Computed values

Ca6SeTe3S2 [C2] was studied in r²SCAN+D3(BJ)-ATM (remark: doubtful), where its electron effective mass equals 0.40 m_0.
Within PBEsol, RbNa2H2F [I4/mmm] is found to have an electron effective mass of 1.02 m_0.
CaPbCdO2Br2 [Cm] was studied in r²SCAN+rVV10, where its electron effective mass equals 0.67 m_0.
SrAlGaSe4 [Ama2] was studied in rev-vdW-DF2, where its electron effective mass equals 0.42 m_0.